DFT results

Within HSE06, a Re substitutional on Al (ReAl) in luzonite Ga$_{0.75}$Al$_{0.25}$As (ordered alloy) is found to have a d$_{min}$(Re–As), q = +1 of 2.40 Å, a Δr(Re) from the lattice site, q = +1 of 0.01 Å, a d$_{min}$(Re–As), q = 0 of 2.40 Å, a Δr(Re) from the lattice site, q = 0 of 0.01 Å, a d$_{min}$(Re–As), q = -1 of 2.39 Å and a Δr(Re) from the lattice site, q = -1 of 0.13 Å.

Within HSE06, a Re substitutional on Al (ReAl) in cubic aluminum arsenide is found to have a d$_{min}$(Re–As), q = +2 of 2.40 Å, a Δr(Re) from the lattice site, q = +2 of 0.06 Å, a d$_{min}$(Re–As), q = +1 of 2.41 Å, a Δr(Re) from the lattice site, q = +1 of 0.04 Å, a d$_{min}$(Re–As), q = 0 of 2.40 Å and a Δr(Re) from the lattice site, q = 0 of 0.01 Å.